Relaxed structures from a DFT study of C on Si's site at the C core of the basal 90° Shockley partial in SiC (P63mc)

They can include metastable forms and reference structures, such as a clean host or a free molecule. Learned potentials proposed many of the starting structures, and made any amorphous part.

The defect in the dipole's cell (C449Si447), relaxed in r2SCAN:
896
Lattice="19.5304 -20.1947 -1.4829 17.7455 20.1947 1.5496 0 0 12.3107" pbc="T T T"
C 7.056 -2.982 -0.104
Si 5.362 -2.259 -0.115
C 19.106 -17.97 -0.037
Si 20.904 -17.346 -0.038
C 20.985 -15.452 -0.013
C 15.689 -15.423 -0.016
Si 17.462 -14.8 -0.01
Si 22.777 -14.828 -0.006
C 17.498 -12.906 0.012
C 22.814 -12.923 0.021
Si 15.735 -12.273 0.014
Si 21.041 -12.286 0.02
Si 26.39 -12.318 0.043
C 10.427 -10.413 0.025
C 15.733 -10.393 0.033
C 21.05 -10.391 0.04
Si 13.959 -9.773 0.033
Si 19.27 -9.759 0.041
Si 24.619 -9.749 0.049
C 8.647 -7.947 0.006
C 13.934 -7.892 0.05
Si 10.415 -7.344 0.034
C 31.814 -5.317 0.026
Si 6.946 -4.853 -0.035
Si 28.179 -4.576 0.036
C 33.74 -2.812 -0.009
C 28.169 -2.602 0.001
Si 31.97 -2.15 -0.024
C 26.399 -10.399 0.051
C 19.246 -7.862 0.062
C 24.614 -7.831 0.065
C 29.973 -7.826 0.051
Si 15.69 -7.254 0.06
Si 21.019 -7.23 0.067
Si 26.398 -7.178 0.066
C 10.403 -5.488 0.051
C 15.634 -5.37 0.084
C 20.963 -5.338 0.089
C 26.382 -5.256 0.081
Si 12.134 -4.81 0.086
Si 17.382 -4.725 0.09
Si 22.733 -4.693 0.096
C 12.082 -2.929 0.138
C 17.258 -2.833 0.111
C 22.615 -2.799 0.126
Si 10.325 -2.407 0.113
Si 15.456 -2.218 0.117
Si 20.786 -2.187 0.12
Si 26.223 -2.075 0.133
C 20.573 -0.303 0.14
Si 18.767 0.323 0.13
C 15.25 -0.333 0.152
Si 13.425 0.278 0.199
Si 24.045 0.37 0.197
C 25.84 -0.22 0.302
C 9.901 -0.582 0.447
C 8.318 -0.564 1.099
C 29.622 -0.195 1.302
C 4.459 -2.876 1.441
Si 7.902 -2.393 1.439
Si 2.729 -2.215 1.446
C 2.942 -0.32 1.407
Si 4.771 0.288 1.359
Si 31.413 0.386 1.423
C 4.943 2.179 1.424
Si 6.782 2.758 1.431
Si 18.247 -17.333 1.504
C 23.659 -15.474 1.528
C 18.329 -15.441 1.525
Si 14.833 -14.774 1.527
Si 20.111 -14.812 1.53
C 14.855 -12.891 1.549
Si 7.766 -7.349 1.54
C 7.781 -5.495 1.523
C 31.001 -2.759 1.528
Si 34.675 -2.185 1.524
Si 29.209 -2.051 1.499
C 34.884 -0.291 1.486
Si 36.689 0.333 1.498
C 31.587 2.276 1.497
Si 33.361 2.883 1.51
Si 28.166 3.022 1.525
C 6.823 4.669 1.489
C 28.179 4.87 1.541
Si 29.948 5.453 1.538
C 12.206 9.776 1.549
Si 10.429 10.436 1.542
Si 15.777 10.406 1.55
C 15.801 12.309 1.529
C 21.103 12.285 1.533
Si 17.586 12.931 1.527
Si 22.875 12.889 1.535
Si 12.243 12.974 1.527
C 17.648 14.824 1.505
C 22.917 14.766 1.51
Si 14.102 15.485 1.502
Si 19.44 15.452 1.5
C 19.562 17.349 1.469
Si 17.818 17.995 1.469
C 20.15 -12.913 1.554
C 25.489 -12.949 1.574
Si 13.09 -12.267 1.551
Si 18.382 -12.281 1.555
Si 23.713 -12.297 1.565
C 13.085 -10.4 1.568
C 18.385 -10.392 1.575
C 23.724 -10.39 1.583
Si 11.31 -9.799 1.566
Si 16.61 -9.761 1.577
Si 21.941 -9.755 1.583
Si 27.291 -9.749 1.593
C 11.296 -7.935 1.576
C 16.582 -7.871 1.597
C 21.925 -7.85 1.603
C 27.295 -7.82 1.601
Si 13.048 -7.292 1.593
Si 18.346 -7.24 1.603
Si 23.704 -7.21 1.607
Si 29.079 -7.172 1.589
C 13.012 -5.419 1.621
C 18.287 -5.352 1.626
C 23.662 -5.31 1.628
C 29.093 -5.236 1.576
Si 9.541 -4.916 1.599
Si 14.745 -4.749 1.63
Si 20.047 -4.713 1.632
Si 30.925 -4.66 1.562
Si 25.443 -4.646 1.631
C 9.566 -3.088 1.643
C 10.51 2.078 1.641
C 15.936 2.201 1.649
C 21.248 2.229 1.647
C 26.43 2.39 1.639
Si 12.303 2.766 1.645
Si 17.699 2.836 1.64
Si 22.986 2.877 1.646
C 12.236 4.669 1.603
C 17.614 4.725 1.611
C 22.921 4.761 1.611
Si 8.63 5.277 1.555
Si 14.02 5.329 1.603
Si 19.378 5.365 1.608
Si 24.663 5.432 1.597
C 8.637 7.212 1.552
C 13.991 7.237 1.578
C 19.339 7.258 1.584
C 24.643 7.302 1.578
C 29.953 7.323 1.559
Si 12.203 7.861 1.568
Si 17.558 7.879 1.578
Si 22.869 7.896 1.58
Si 28.179 7.924 1.563
C 17.551 9.771 1.557
C 22.857 9.768 1.563
Si 21.09 10.398 1.556
Si 26.397 10.384 1.566
C 14.643 -2.857 1.663
C 19.924 -2.82 1.655
C 25.348 -2.746 1.669
Si 12.861 -2.257 1.685
Si 18.113 -2.201 1.654
Si 23.482 -2.157 1.67
C 17.916 -0.316 1.67
C 23.217 -0.278 1.722
Si 16.103 0.307 1.682
Si 21.416 0.338 1.683
C 12.577 -0.377 1.765
Si 10.708 0.179 1.886
Si 26.623 0.544 1.883
Si 7.498 0.204 2.745
Si 28.833 0.549 2.805
C 5.628 -0.361 2.873
C 19.106 -17.97 3.04
Si 20.904 -17.347 3.039
Si 6.94 -4.852 3.048
C 7.026 -2.979 2.997
Si 5.347 -2.254 2.974
C 32.24 -0.263 2.976
Si 2.081 0.319 2.955
Si 34.039 0.349 3.02
C 7.688 2.102 2.963
C 2.245 2.211 2.978
C 34.207 2.24 3.046
C 29.009 2.395 3.042
Si 4.059 2.823 2.973
Si 30.768 2.945 3.044
Si 5.933 5.328 3.03
C 14.979 14.841 3.044
C 20.296 14.808 3.043
Si 22.079 15.422 3.04
Si 16.783 15.465 3.04
C 16.902 17.363 3.013
C 20.985 -15.452 3.064
C 15.689 -15.423 3.062
Si 17.463 -14.8 3.067
Si 22.778 -14.828 3.071
C 17.498 -12.906 3.09
C 22.814 -12.922 3.098
Si 15.735 -12.273 3.092
Si 21.041 -12.286 3.097
Si 26.389 -12.318 3.122
C 10.428 -10.41 3.103
C 15.733 -10.393 3.111
C 21.05 -10.39 3.117
C 26.398 -10.399 3.128
Si 13.959 -9.774 3.112
Si 19.269 -9.758 3.119
Si 24.618 -9.749 3.126
C 8.646 -7.948 3.085
C 13.935 -7.895 3.131
C 19.245 -7.861 3.139
C 24.614 -7.831 3.143
C 29.973 -7.826 3.128
Si 10.416 -7.35 3.118
Si 15.69 -7.255 3.14
Si 21.018 -7.23 3.145
Si 26.398 -7.178 3.144
C 10.408 -5.5 3.143
C 31.814 -5.317 3.104
Si 28.179 -4.576 3.113
C 33.739 -2.811 3.068
C 28.169 -2.602 3.078
Si 31.97 -2.15 3.053
Si 9.547 2.687 3.134
C 9.53 4.621 3.115
C 14.935 4.709 3.148
C 25.545 4.833 3.137
C 30.812 4.818 3.072
Si 11.321 5.293 3.131
Si 16.709 5.353 3.145
Si 22.03 5.382 3.146
Si 27.3 5.468 3.091
C 11.311 7.217 3.109
C 16.671 7.251 3.121
C 21.996 7.268 3.122
C 27.295 7.329 3.101
Si 9.531 7.861 3.093
Si 14.884 7.871 3.114
Si 20.22 7.884 3.119
Si 25.52 7.915 3.113
C 9.536 9.785 3.082
C 14.882 9.771 3.093
C 20.208 9.768 3.098
C 25.511 9.776 3.107
Si 13.105 10.415 3.086
Si 18.439 10.404 3.092
Si 23.738 10.387 3.099
C 13.128 12.327 3.069
C 18.46 12.3 3.069
C 23.74 12.26 3.08
Si 14.921 12.944 3.065
Si 20.237 12.919 3.068
C 15.637 -5.372 3.166
C 20.962 -5.338 3.167
C 26.382 -5.256 3.158
Si 12.135 -4.815 3.166
Si 17.385 -4.726 3.171
Si 22.732 -4.693 3.174
C 12.082 -2.932 3.214
C 17.269 -2.834 3.195
C 22.613 -2.799 3.204
Si 10.322 -2.409 3.239
Si 15.474 -2.218 3.205
Si 20.783 -2.187 3.199
Si 26.223 -2.075 3.21
C 15.252 -0.333 3.232
C 20.572 -0.304 3.218
Si 18.766 0.322 3.208
C 13.244 2.17 3.198
C 18.603 2.214 3.184
C 23.866 2.26 3.191
Si 15.018 2.817 3.184
Si 20.355 2.851 3.181
Si 25.57 2.971 3.176
C 20.275 4.737 3.152
Si 13.426 0.279 3.276
Si 24.045 0.37 3.274
C 25.84 -0.22 3.379
C 9.9 -0.577 3.526
C 8.315 -0.558 4.178
C 29.622 -0.194 4.379
Si 4.767 0.29 4.441
C 4.456 -2.875 4.531
Si 7.901 -2.388 4.53
Si 2.727 -2.215 4.529
C 2.939 -0.319 4.487
Si 31.413 0.386 4.501
C 4.942 2.181 4.504
Si 6.781 2.765 4.512
C 19.569 17.349 4.545
Si 17.821 17.995 4.545
C 18.014 19.891 4.518
Si 18.247 -17.333 4.582
C 23.658 -15.473 4.606
C 18.329 -15.441 4.603
Si 14.833 -14.774 4.605
Si 20.111 -14.812 4.607
C 14.855 -12.891 4.627
C 20.15 -12.913 4.631
Si 13.09 -12.267 4.629
Si 18.382 -12.281 4.633
Si 23.712 -12.296 4.643
C 13.085 -10.399 4.647
Si 11.31 -9.798 4.647
Si 7.767 -7.347 4.618
C 7.781 -5.491 4.604
Si 30.925 -4.66 4.64
C 31.001 -2.759 4.606
Si 34.675 -2.185 4.6
Si 29.209 -2.051 4.577
C 34.885 -0.291 4.564
Si 36.689 0.333 4.575
C 31.587 2.276 4.574
Si 33.361 2.883 4.587
Si 28.166 3.022 4.603
C 6.822 4.673 4.569
C 28.179 4.87 4.618
Si 8.629 5.281 4.637
Si 29.948 5.454 4.616
C 8.637 7.215 4.631
C 29.954 7.324 4.637
Si 12.204 7.862 4.646
Si 28.18 7.926 4.641
C 12.206 9.776 4.627
C 17.551 9.771 4.634
C 22.857 9.767 4.641
Si 10.429 10.436 4.62
Si 15.777 10.407 4.628
Si 21.09 10.398 4.634
Si 26.396 10.384 4.645
C 15.802 12.309 4.607
C 21.102 12.284 4.612
Si 17.587 12.932 4.604
Si 22.873 12.888 4.613
Si 12.243 12.974 4.605
C 17.65 14.825 4.582
C 22.913 14.764 4.59
Si 14.102 15.485 4.579
Si 19.443 15.452 4.577
C 25.488 -12.948 4.653
C 18.386 -10.392 4.653
C 23.724 -10.39 4.661
Si 16.61 -9.761 4.655
Si 21.94 -9.754 4.661
Si 27.291 -9.749 4.671
C 11.296 -7.934 4.661
C 16.582 -7.871 4.677
C 21.925 -7.85 4.68
C 27.295 -7.82 4.679
Si 13.049 -7.292 4.674
Si 18.346 -7.24 4.682
Si 23.704 -7.21 4.685
Si 29.079 -7.172 4.666
C 13.012 -5.419 4.702
C 18.287 -5.353 4.706
C 23.662 -5.31 4.706
C 29.093 -5.236 4.654
Si 9.542 -4.911 4.69
Si 14.745 -4.749 4.711
Si 20.046 -4.713 4.711
Si 25.443 -4.646 4.709
C 14.643 -2.857 4.744
C 19.924 -2.82 4.737
C 25.348 -2.746 4.746
Si 18.112 -2.201 4.739
Si 23.482 -2.157 4.747
C 17.916 -0.316 4.75
C 10.511 2.079 4.723
C 15.936 2.2 4.729
C 21.248 2.23 4.725
C 26.431 2.39 4.716
Si 12.303 2.766 4.724
Si 17.699 2.836 4.719
Si 22.986 2.877 4.724
C 12.237 4.669 4.681
C 17.614 4.726 4.689
C 22.921 4.762 4.689
Si 14.02 5.33 4.681
Si 19.379 5.365 4.685
Si 24.663 5.432 4.674
C 13.991 7.238 4.656
C 19.339 7.258 4.661
C 24.643 7.303 4.656
Si 17.558 7.879 4.656
Si 22.869 7.895 4.658
C 9.564 -3.083 4.774
Si 12.861 -2.257 4.764
C 12.577 -0.377 4.841
C 23.216 -0.279 4.799
Si 16.104 0.307 4.762
Si 21.416 0.338 4.761
Si 10.707 0.179 4.968
Si 26.623 0.545 4.961
Si 7.498 0.207 5.824
Si 28.833 0.549 5.883
C 5.629 -0.361 5.953
Si 2.08 0.32 6.035
C 7.686 2.103 6.042
C 19.105 -17.97 6.118
Si 20.903 -17.346 6.118
C 20.984 -15.452 6.142
C 15.689 -15.423 6.139
Si 17.463 -14.8 6.145
Si 22.777 -14.828 6.149
Si 6.945 -4.846 6.131
C 7.046 -2.973 6.098
C 33.74 -2.811 6.146
Si 5.355 -2.254 6.063
Si 31.97 -2.15 6.131
C 32.24 -0.263 6.053
Si 34.039 0.349 6.097
C 2.244 2.212 6.057
C 34.207 2.24 6.124
C 29.009 2.395 6.119
Si 4.058 2.824 6.051
Si 30.768 2.944 6.121
C 30.812 4.818 6.149
Si 5.931 5.33 6.109
C 13.128 12.328 6.146
C 18.46 12.3 6.147
Si 14.921 12.944 6.142
Si 20.237 12.919 6.146
C 14.979 14.841 6.121
C 20.296 14.809 6.123
Si 22.079 15.423 6.121
Si 16.783 15.465 6.117
C 16.902 17.363 6.089
C 17.498 -12.906 6.168
C 22.814 -12.922 6.176
Si 15.735 -12.273 6.169
Si 21.041 -12.286 6.175
Si 26.389 -12.317 6.2
C 10.427 -10.413 6.18
C 15.733 -10.393 6.189
C 21.05 -10.391 6.195
C 26.398 -10.398 6.206
Si 13.959 -9.772 6.191
Si 19.27 -9.759 6.196
Si 24.618 -9.749 6.204
C 8.648 -7.945 6.164
C 13.934 -7.892 6.213
C 19.246 -7.862 6.217
C 24.614 -7.831 6.22
C 29.973 -7.826 6.206
Si 10.415 -7.341 6.203
Si 15.69 -7.254 6.22
Si 21.019 -7.23 6.222
Si 26.398 -7.178 6.221
C 10.404 -5.484 6.236
C 15.633 -5.37 6.248
C 20.963 -5.338 6.245
C 26.382 -5.256 6.236
C 31.814 -5.317 6.181
Si 12.134 -4.809 6.246
Si 28.179 -4.576 6.191
C 28.169 -2.602 6.156
Si 9.546 2.678 6.218
C 9.53 4.617 6.196
C 14.935 4.708 6.226
C 20.275 4.738 6.229
C 25.545 4.833 6.214
Si 11.32 5.291 6.21
Si 16.709 5.353 6.223
Si 22.03 5.382 6.224
Si 27.3 5.468 6.168
C 11.31 7.216 6.187
C 16.671 7.251 6.198
C 21.996 7.269 6.2
C 27.295 7.329 6.178
Si 9.531 7.862 6.171
Si 14.884 7.871 6.192
Si 20.22 7.884 6.197
Si 25.52 7.915 6.191
C 9.536 9.786 6.16
C 14.882 9.771 6.17
C 20.208 9.768 6.176
C 25.511 9.776 6.185
Si 13.105 10.415 6.164
Si 18.439 10.404 6.17
Si 23.738 10.388 6.177
C 23.74 12.261 6.158
Si 17.382 -4.725 6.251
Si 22.733 -4.693 6.251
C 12.082 -2.927 6.293
C 17.257 -2.834 6.28
C 22.615 -2.799 6.282
Si 15.454 -2.219 6.295
Si 20.786 -2.187 6.277
Si 26.223 -2.075 6.288
C 15.252 -0.334 6.311
C 20.573 -0.303 6.296
Si 18.767 0.323 6.286
C 13.244 2.168 6.276
C 18.604 2.215 6.261
C 23.866 2.26 6.269
Si 15.018 2.817 6.262
Si 20.356 2.851 6.258
Si 25.57 2.971 6.253
Si 10.327 -2.404 6.37
Si 13.43 0.277 6.352
Si 24.045 0.37 6.352
C 25.84 -0.22 6.457
C 9.903 -0.575 6.6
C 8.325 -0.548 7.255
C 29.622 -0.194 7.457
Si 4.77 0.292 7.52
C 4.442 -2.874 7.603
Si 7.928 -2.38 7.642
Si 2.72 -2.213 7.604
C 2.94 -0.318 7.566
C 34.884 -0.291 7.642
Si 31.413 0.386 7.578
C 4.94 2.182 7.582
Si 6.778 2.764 7.59
C 6.821 4.673 7.647
C 19.561 17.35 7.623
Si 17.817 17.995 7.623
C 18.013 19.891 7.597
Si 18.246 -17.333 7.659
C 23.658 -15.473 7.684
C 18.329 -15.441 7.68
Si 14.833 -14.775 7.682
Si 20.111 -14.812 7.685
C 14.856 -12.892 7.705
C 20.15 -12.913 7.709
C 25.488 -12.948 7.731
Si 13.091 -12.269 7.707
Si 18.382 -12.282 7.71
Si 23.712 -12.296 7.721
C 13.086 -10.403 7.725
C 18.386 -10.393 7.731
C 23.724 -10.39 7.738
Si 11.312 -9.804 7.721
Si 16.611 -9.762 7.732
Si 21.941 -9.755 7.738
Si 27.291 -9.749 7.749
C 11.299 -7.944 7.733
Si 7.774 -7.338 7.696
Si 29.079 -7.172 7.744
C 7.793 -5.477 7.683
C 29.093 -5.236 7.731
Si 30.925 -4.66 7.717
C 31.001 -2.759 7.683
Si 34.674 -2.185 7.678
Si 29.209 -2.051 7.654
Si 36.688 0.333 7.653
C 31.587 2.275 7.652
Si 33.361 2.882 7.665
Si 28.166 3.022 7.68
C 28.179 4.87 7.696
Si 8.627 5.281 7.714
Si 29.948 5.453 7.694
C 8.636 7.215 7.709
C 13.99 7.236 7.733
C 19.339 7.258 7.739
C 24.643 7.302 7.734
C 29.953 7.322 7.714
Si 12.203 7.861 7.724
Si 17.558 7.879 7.734
Si 22.869 7.896 7.736
Si 28.179 7.924 7.718
C 12.206 9.776 7.705
C 17.551 9.771 7.712
C 22.858 9.769 7.719
Si 10.429 10.436 7.698
Si 15.777 10.406 7.706
Si 21.09 10.398 7.712
Si 26.397 10.385 7.723
C 15.801 12.309 7.685
C 21.103 12.285 7.69
Si 17.586 12.932 7.682
Si 22.875 12.891 7.692
Si 12.243 12.974 7.683
C 17.648 14.825 7.66
C 22.917 14.768 7.669
Si 14.102 15.485 7.657
Si 19.44 15.452 7.655
C 16.584 -7.872 7.754
C 21.925 -7.85 7.758
C 27.295 -7.82 7.756
Si 13.045 -7.285 7.755
Si 18.348 -7.241 7.76
Si 23.705 -7.21 7.763
C 13.002 -5.405 7.789
C 18.288 -5.354 7.783
C 23.662 -5.31 7.783
Si 9.555 -4.873 7.797
Si 14.736 -4.748 7.794
Si 20.048 -4.713 7.788
Si 25.443 -4.646 7.786
C 14.605 -2.858 7.842
C 19.926 -2.82 7.813
C 25.348 -2.746 7.824
Si 18.116 -2.2 7.815
Si 23.483 -2.157 7.825
C 17.917 -0.315 7.827
Si 16.105 0.31 7.839
Si 21.416 0.339 7.839
C 10.508 2.051 7.812
C 15.938 2.202 7.805
C 21.248 2.23 7.802
C 26.43 2.39 7.794
Si 12.3 2.755 7.804
Si 17.7 2.837 7.796
Si 22.986 2.877 7.801
C 12.234 4.662 7.758
C 17.614 4.726 7.767
C 22.921 4.762 7.767
Si 14.018 5.326 7.758
Si 19.379 5.365 7.763
Si 24.663 5.432 7.752
Si 12.806 -2.252 7.864
C 12.586 -0.375 7.915
C 23.217 -0.279 7.877
C 9.632 -3.019 7.998
Si 26.623 0.544 8.038
Si 10.727 0.129 8.051
Si 7.518 0.202 8.899
C 5.637 -0.36 9.031
Si 28.833 0.548 8.961
C 7.003 -2.982 9.148
Si 5.336 -2.252 9.129
C 32.24 -0.263 9.131
Si 2.079 0.321 9.112
C 7.684 2.1 9.12
C 2.243 2.212 9.135
Si 4.057 2.824 9.129
C 19.105 -17.97 9.196
Si 20.903 -17.346 9.196
C 20.984 -15.452 9.22
C 15.689 -15.424 9.217
Si 17.463 -14.801 9.223
Si 22.777 -14.828 9.227
C 17.498 -12.907 9.245
Si 15.735 -12.274 9.247
C 8.647 -7.952 9.24
Si 6.933 -4.85 9.201
C 33.739 -2.812 9.224
C 28.169 -2.602 9.234
Si 31.97 -2.15 9.209
Si 34.039 0.349 9.175
C 34.207 2.24 9.201
C 29.009 2.395 9.197
Si 30.768 2.944 9.199
C 30.812 4.818 9.227
Si 5.931 5.329 9.187
Si 27.3 5.468 9.246
Si 9.53 7.861 9.248
C 9.536 9.786 9.237
C 14.882 9.77 9.248
Si 13.105 10.414 9.241
Si 18.439 10.404 9.247
C 13.127 12.327 9.224
C 18.46 12.3 9.225
C 23.745 12.266 9.235
Si 14.921 12.944 9.22
Si 20.236 12.919 9.224
C 14.978 14.841 9.199
C 20.293 14.808 9.2
Si 22.074 15.424 9.197
Si 16.782 15.465 9.195
C 16.901 17.363 9.168
C 22.814 -12.922 9.254
Si 21.041 -12.286 9.253
Si 26.389 -12.318 9.277
C 10.428 -10.413 9.258
C 15.733 -10.393 9.267
C 21.05 -10.391 9.273
C 26.399 -10.399 9.284
Si 13.96 -9.774 9.267
Si 19.27 -9.759 9.274
Si 24.618 -9.749 9.282
C 13.936 -7.894 9.286
C 19.247 -7.862 9.295
C 24.614 -7.831 9.298
C 29.973 -7.826 9.284
Si 10.418 -7.364 9.271
Si 15.691 -7.256 9.295
Si 21.019 -7.23 9.3
Si 26.398 -7.178 9.299
C 10.41 -5.528 9.296
C 15.636 -5.373 9.321
C 20.963 -5.338 9.322
C 26.382 -5.256 9.314
C 31.814 -5.317 9.259
Si 12.093 -4.782 9.324
Si 17.384 -4.726 9.326
Si 22.734 -4.693 9.329
Si 28.179 -4.576 9.269
C 18.604 2.216 9.339
C 23.866 2.26 9.347
Si 9.541 2.679 9.286
Si 15.02 2.816 9.339
Si 20.356 2.852 9.336
Si 25.57 2.971 9.331
C 9.528 4.617 9.27
C 14.934 4.707 9.304
C 20.275 4.738 9.307
C 25.545 4.833 9.292
Si 11.318 5.288 9.286
Si 16.708 5.352 9.3
Si 22.03 5.383 9.301
C 11.31 7.214 9.265
C 16.67 7.251 9.276
C 21.996 7.269 9.278
C 27.295 7.328 9.256
Si 14.883 7.869 9.269
Si 20.22 7.884 9.274
Si 25.52 7.914 9.268
C 20.208 9.768 9.254
C 25.511 9.775 9.262
Si 23.74 10.391 9.255
C 11.866 -2.863 9.382
C 17.263 -2.833 9.35
C 22.616 -2.799 9.359
C 10.311 -2.42 9.43
Si 15.465 -2.215 9.361
Si 20.787 -2.187 9.354
Si 26.223 -2.075 9.366
C 15.254 -0.331 9.387
C 20.574 -0.303 9.373
Si 13.429 0.276 9.432
Si 18.768 0.324 9.364
Si 24.046 0.37 9.43
C 13.248 2.165 9.352
C 25.84 -0.22 9.534
C 9.979 -0.785 9.662
C 8.366 -0.6 10.298
C 29.622 -0.195 10.535
Si 7.926 -2.404 10.634
C 2.94 -0.319 10.642
Si 4.769 0.291 10.595
Si 18.246 -17.333 10.737
C 9.644 -3.037 10.72
C 4.445 -2.877 10.681
Si 2.721 -2.214 10.683
Si 29.209 -2.051 10.732
C 34.884 -0.291 10.719
Si 36.688 0.333 10.731
Si 31.413 0.386 10.656
C 4.94 2.181 10.66
C 31.587 2.275 10.73
Si 6.779 2.761 10.667
Si 33.361 2.882 10.743
C 6.821 4.671 10.724
C 17.648 14.824 10.738
C 22.91 14.763 10.744
Si 14.101 15.485 10.735
Si 19.439 15.452 10.733
C 19.561 17.349 10.702
Si 17.817 17.995 10.702
C 18.012 19.891 10.674
C 23.658 -15.473 10.762
C 18.329 -15.441 10.758
Si 14.833 -14.775 10.76
Si 20.111 -14.812 10.763
C 14.856 -12.892 10.782
C 20.15 -12.913 10.787
C 25.488 -12.948 10.808
Si 13.091 -12.269 10.784
Si 18.382 -12.282 10.788
Si 23.712 -12.296 10.799
C 13.086 -10.403 10.801
C 18.386 -10.393 10.809
C 23.724 -10.39 10.816
Si 11.312 -9.804 10.801
Si 16.611 -9.762 10.81
Si 21.941 -9.755 10.816
Si 27.291 -9.749 10.826
C 11.299 -7.943 10.812
C 16.584 -7.872 10.831
C 21.925 -7.85 10.836
C 27.295 -7.82 10.834
Si 7.772 -7.343 10.771
Si 13.045 -7.286 10.822
Si 18.348 -7.241 10.837
Si 23.705 -7.21 10.84
Si 29.079 -7.172 10.822
C 7.791 -5.483 10.751
C 13.003 -5.406 10.846
C 29.093 -5.236 10.809
Si 9.557 -4.894 10.802
Si 30.925 -4.66 10.795
C 31.001 -2.759 10.761
Si 34.674 -2.185 10.756
Si 28.166 3.021 10.758
C 12.231 4.658 10.835
C 17.614 4.726 10.844
C 22.921 4.761 10.844
C 28.179 4.87 10.774
Si 8.628 5.279 10.79
Si 14.017 5.324 10.836
Si 19.379 5.365 10.841
Si 24.663 5.432 10.83
Si 29.948 5.452 10.771
C 8.636 7.213 10.786
C 13.989 7.234 10.811
C 19.339 7.258 10.817
C 24.643 7.302 10.811
C 29.954 7.322 10.792
Si 12.203 7.86 10.801
Si 17.558 7.879 10.811
Si 22.869 7.897 10.813
Si 28.179 7.923 10.796
C 12.206 9.775 10.783
C 17.551 9.771 10.79
C 22.858 9.77 10.796
Si 10.429 10.436 10.776
Si 15.776 10.406 10.783
Si 21.09 10.398 10.789
Si 26.396 10.381 10.8
C 15.801 12.309 10.762
C 21.102 12.284 10.767
Si 17.586 12.931 10.76
Si 22.874 12.888 10.768
Si 12.242 12.974 10.76
C 18.288 -5.353 10.86
C 23.662 -5.31 10.861
Si 14.737 -4.747 10.859
Si 20.048 -4.713 10.866
Si 25.443 -4.646 10.864
C 14.608 -2.857 10.878
C 19.926 -2.82 10.889
C 25.348 -2.746 10.902
Si 12.812 -2.25 10.902
Si 18.116 -2.2 10.889
Si 23.483 -2.157 10.903
C 17.917 -0.315 10.904
Si 16.104 0.31 10.917
Si 21.416 0.339 10.916
C 10.499 2.036 10.855
C 15.938 2.202 10.883
C 21.248 2.23 10.88
C 26.43 2.39 10.872
Si 12.298 2.749 10.873
Si 17.7 2.837 10.874
Si 22.986 2.877 10.879
C 12.579 -0.373 11
C 23.217 -0.279 10.955
Si 10.7 0.125 11.099
Si 26.623 0.544 11.116
Si 7.515 0.185 11.967
Si 28.833 0.549 12.039
C 5.637 -0.366 12.1
C 32.24 -0.263 12.209
Si 2.08 0.32 12.189
C 7.69 2.088 12.19
C 2.244 2.212 12.212
Si 4.058 2.824 12.206
C 16.9 17.363 12.246
Si 34.039 0.349 12.253
C 34.207 2.24 12.279
C 29.009 2.395 12.275
Si 30.768 2.944 12.277
C 9.531 4.61 12.343
C 30.812 4.818 12.305
Si 5.931 5.329 12.264
Si 27.3 5.468 12.324
C 11.31 7.214 12.342
C 27.295 7.328 12.334
Si 9.531 7.861 12.325
Si 14.883 7.87 12.347
Si 25.52 7.914 12.346
C 9.536 9.785 12.315
C 14.882 9.77 12.325
C 20.208 9.768 12.331
C 25.511 9.774 12.34
Si 13.105 10.415 12.319
Si 18.439 10.403 12.325
Si 23.74 10.389 12.332
C 13.127 12.327 12.302
C 18.46 12.299 12.302
C 23.744 12.264 12.312
Si 14.921 12.944 12.298
Si 20.236 12.919 12.301
C 14.978 14.84 12.277
C 20.293 14.808 12.277
Si 22.075 15.422 12.274
Si 16.782 15.465 12.273
C 13.242 2.168 12.43
C 18.604 2.215 12.417
C 23.866 2.26 12.425
Si 9.546 2.668 12.358
Si 15.017 2.817 12.416
Si 20.356 2.851 12.414
Si 25.569 2.971 12.409
C 14.934 4.708 12.381
C 20.275 4.738 12.385
C 25.545 4.833 12.369
Si 11.32 5.288 12.363
Si 16.708 5.352 12.378
Si 22.03 5.382 12.379
C 16.671 7.251 12.353
C 21.996 7.269 12.355
Si 20.22 7.884 12.352
C 18.013 19.891 13.751
